Calculations on C₄H₁₂CuN₁₀O₂ [No. 14] with r²SCAN+rVV10 yield a Pugh's ratio B/G of 2.04, a longitudinal elastic wave velocity (v_l) of 4.27 km/s, a transverse sound velocity of 2.33 km/s, a mean sound speed of 2.60 km/s, a Debye temperature (Θ_D) of 375 K and an amorphous limit of the lattice thermal conductivity of 1.2 W m-1 K-1.

With DFT (r2SCAN), we obtain for ZrTiPd₂Sn₂ [No. 6] a Pugh's ratio B/G of 2.29, a longitudinal elastic wave velocity (v_l) of 5.08 km/s, a transverse sound velocity of 2.67 km/s, a mean sound speed of 2.98 km/s, a Debye temperature (Θ_D) of 324 K and an amorphous limit of the lattice thermal conductivity of 0.77 W m-1 K-1.

With DFT (r2SCAN), we obtain for Y₄Ir₃Ge [No. 25] (remark: metallic, and in good metals electrons carry most of the heat) a Pugh's ratio B/G of 3.37, a longitudinal elastic wave velocity (v_l) of 3.92 km/s, a transverse sound velocity of 1.81 km/s, a mean sound speed of 2.04 km/s, a Debye temperature (Θ_D) of 217 K and an amorphous limit of the lattice thermal conductivity of 0.54 W m-1 K-1.

Calculations on Pb3TiO5 [P21] with DFT (r2SCAN) yield a Pugh's ratio B/G of 1.11, a longitudinal elastic wave velocity (v_l) of 2.68 km/s, a transverse sound velocity of 1.71 km/s, a mean sound speed of 1.88 km/s, a Debye temperature (Θ_D) of 213 K and an amorphous limit of the lattice thermal conductivity of 0.49 W m-1 K-1.

Calculations on Sc₄ZnC₂Bi [No. 187] with DFT (r2SCAN) (remark: metallic, and in good metals electrons carry most of the heat) yield a Pugh's ratio B/G of 1.81, a longitudinal elastic wave velocity (v_l) of 5.31 km/s, a transverse sound velocity of 2.99 km/s, a mean sound speed of 3.33 km/s, a Debye temperature (Θ_D) of 379 K and an amorphous limit of the lattice thermal conductivity of 0.92 W m-1 K-1.

Calculations on C₂₀H₁₈F₄N₂NiO₆ [No. 2] with r²SCAN+rVV10 yield a Pugh's ratio B/G of 2.83, a longitudinal elastic wave velocity (v_l) of 3.76 km/s, a transverse sound velocity of 1.84 km/s, a mean sound speed of 2.07 km/s, a Debye temperature (Θ_D) of 288 K and an amorphous limit of the lattice thermal conductivity of 0.90 W m-1 K-1.

Calculations on Sr₃BiMn₂Ti₂O₁₂ [No. 12] with r²SCAN+U yield a Pugh's ratio B/G of 1.70, a longitudinal elastic wave velocity (v_l) of 7.24 km/s, a transverse sound velocity of 4.16 km/s, a mean sound speed of 4.62 km/s, a Debye temperature (Θ_D) of 606 K and an amorphous limit of the lattice thermal conductivity of 1.7 W m-1 K-1.

With DFT (r2SCAN), we obtain for NiPt [I4/mmm] (remark: metallic, and in good metals electrons carry most of the heat) a Pugh's ratio B/G of 2.54, a longitudinal elastic wave velocity (v_l) of 4.75 km/s, a transverse sound velocity of 2.41 km/s, a mean sound speed of 2.71 km/s, a Debye temperature (Θ_D) of 341 K and an amorphous limit of the lattice thermal conductivity of 0.96 W m-1 K-1.

With r²SCAN+rVV10, we obtain for Cs₃LaY₂S₆ [No. 12] a Pugh's ratio B/G of 1.73, a longitudinal elastic wave velocity (v_l) of 4.36 km/s, a transverse sound velocity of 2.49 km/s, a mean sound speed of 2.77 km/s, a Debye temperature (Θ_D) of 266 K and an amorphous limit of the lattice thermal conductivity of 0.54 W m-1 K-1.

With DFT (r2SCAN), we obtain for Sc₃Ni₂Ag₃ [No. 189] (remark: metallic, and in good metals electrons carry most of the heat) a Pugh's ratio B/G of 2.79, a longitudinal elastic wave velocity (v_l) of 4.60 km/s, a transverse sound velocity of 2.26 km/s, a mean sound speed of 2.54 km/s, a Debye temperature (Θ_D) of 292 K and an amorphous limit of the lattice thermal conductivity of 0.76 W m-1 K-1.

Calculations on HgCd₄Te₅ [No. 160] with r²SCAN+rVV10 yield a Pugh's ratio B/G of 3.17, a longitudinal elastic wave velocity (v_l) of 3.14 km/s, a transverse sound velocity of 1.48 km/s, a mean sound speed of 1.66 km/s, a Debye temperature (Θ_D) of 152 K and an amorphous limit of the lattice thermal conductivity of 0.32 W m-1 K-1.

Calculations on SnV2O6 [C2/m] with DFT (r2SCAN) yield a Pugh's ratio B/G of 2.18, a longitudinal elastic wave velocity (v_l) of 7.52 km/s, a transverse sound velocity of 4.01 km/s, a mean sound speed of 4.48 km/s, a Debye temperature (Θ_D) of 597 K and an amorphous limit of the lattice thermal conductivity of 1.7 W m-1 K-1.

With DFT (r2SCAN), we obtain for TiFe₄Al [No. 216] (remark: metallic, and in good metals electrons carry most of the heat) a Pugh's ratio B/G of 1.69, a longitudinal elastic wave velocity (v_l) of 6.54 km/s, a transverse sound velocity of 3.76 km/s, a mean sound speed of 4.18 km/s, a Debye temperature (Θ_D) of 533 K and an amorphous limit of the lattice thermal conductivity of 1.4 W m-1 K-1.

With DFT (r2SCAN), we obtain for CaRh5P2 [Immm] (remark: metallic, and in good metals electrons carry most of the heat) a Pugh's ratio B/G of 2.86, a longitudinal elastic wave velocity (v_l) of 5.61 km/s, a transverse sound velocity of 2.74 km/s, a mean sound speed of 3.08 km/s, a Debye temperature (Θ_D) of 369 K and an amorphous limit of the lattice thermal conductivity of 1.0 W m-1 K-1.

Calculations on Ni₃RhPd [No. 2] with DFT (r2SCAN) (remark: metallic, and in good metals electrons carry most of the heat) yield a Pugh's ratio B/G of 2.41, a longitudinal elastic wave velocity (v_l) of 5.62 km/s, a transverse sound velocity of 2.91 km/s, a mean sound speed of 3.25 km/s, a Debye temperature (Θ_D) of 420 K and an amorphous limit of the lattice thermal conductivity of 1.2 W m-1 K-1.

Calculations on Bi4Ru2O11 [P-1] with DFT (r2SCAN) yield a Pugh's ratio B/G of 2.13, a longitudinal elastic wave velocity (v_l) of 4.51 km/s, a transverse sound velocity of 2.42 km/s, a mean sound speed of 2.70 km/s, a Debye temperature (Θ_D) of 335 K and an amorphous limit of the lattice thermal conductivity of 0.90 W m-1 K-1.

Calculations on La₂ZnRuO₆ [No. 148] with DFT (r2SCAN) yield a Pugh's ratio B/G of 2.89, a longitudinal elastic wave velocity (v_l) of 5.91 km/s, a transverse sound velocity of 2.88 km/s, a mean sound speed of 3.23 km/s, a Debye temperature (Θ_D) of 416 K and an amorphous limit of the lattice thermal conductivity of 1.2 W m-1 K-1.

Calculations on Ti₂Pd₃Pt [No. 65] with DFT (r2SCAN) (remark: metallic, and in good metals electrons carry most of the heat) yield a Pugh's ratio B/G of 2.38, a longitudinal elastic wave velocity (v_l) of 5.21 km/s, a transverse sound velocity of 2.70 km/s, a mean sound speed of 3.03 km/s, a Debye temperature (Θ_D) of 365 K and an amorphous limit of the lattice thermal conductivity of 0.97 W m-1 K-1.

Calculations on MgCoP₂O₇ [No. 2] with r²SCAN+U yield a Pugh's ratio B/G of 1.97, a longitudinal elastic wave velocity (v_l) of 7.42 km/s, a transverse sound velocity of 4.08 km/s, a mean sound speed of 4.55 km/s, a Debye temperature (Θ_D) of 611 K and an amorphous limit of the lattice thermal conductivity of 1.8 W m-1 K-1.

Calculations on C₃H₄KN₃OS₃ [No. 2] with r²SCAN+rVV10 yield a Pugh's ratio B/G of 2.30, a longitudinal elastic wave velocity (v_l) of 3.92 km/s, a transverse sound velocity of 2.06 km/s, a mean sound speed of 2.30 km/s, a Debye temperature (Θ_D) of 287 K and an amorphous limit of the lattice thermal conductivity of 0.79 W m-1 K-1.

With DFT (r2SCAN), we obtain for SrRhZnSn₂ [No. 129] (remark: metallic, and in good metals electrons carry most of the heat) a Pugh's ratio B/G of 3.36, a longitudinal elastic wave velocity (v_l) of 3.78 km/s, a transverse sound velocity of 1.74 km/s, a mean sound speed of 1.96 km/s, a Debye temperature (Θ_D) of 205 K and an amorphous limit of the lattice thermal conductivity of 0.50 W m-1 K-1.

With DFT (r2SCAN), we obtain for Tb₃InS₆ [No. 58] a Pugh's ratio B/G of 2.06, a longitudinal elastic wave velocity (v_l) of 4.86 km/s, a transverse sound velocity of 2.64 km/s, a mean sound speed of 2.94 km/s, a Debye temperature (Θ_D) of 315 K and an amorphous limit of the lattice thermal conductivity of 0.73 W m-1 K-1.

Calculations on Mg₃Ag₂ [No. 139] with DFT (r2SCAN) (remark: metallic, and in good metals electrons carry most of the heat) yield a Pugh's ratio B/G of 1.97, a longitudinal elastic wave velocity (v_l) of 4.47 km/s, a transverse sound velocity of 2.46 km/s, a mean sound speed of 2.74 km/s, a Debye temperature (Θ_D) of 307 K and an amorphous limit of the lattice thermal conductivity of 0.74 W m-1 K-1.

With DFT (r2SCAN), we obtain for TlAs₂O₆ [No. 162] a Pugh's ratio B/G of 2.28, a longitudinal elastic wave velocity (v_l) of 4.91 km/s, a transverse sound velocity of 2.58 km/s, a mean sound speed of 2.89 km/s, a Debye temperature (Θ_D) of 369 K and an amorphous limit of the lattice thermal conductivity of 1.0 W m-1 K-1.